Calculated properties

At the optB88-vdW//rev-vdW-DF2 level, Mo(110) with adsorbed SiBr2CH3 (remark: the same calculation in rev-vdW-DF2 missed its lab check; some starts fell apart, so it may be short-lived) shows an E_f (vs. CH4(g), SiH4(g), HBr(g), H2(g)) of -2.37 eV. At the DFT-HSE06 level, Al on Ga's site with added F near the interface of amorphous SiO2 on amorphous InGaZnO4 (model 2) (4.1 Å into the amorphous InGaZnO4 from interface 1) (remark: one site in one model; this method missed its lab check) shows an isotropic HFCC (17O) of the atom with the largest spin population, charge state 0 of -51.9 MHz.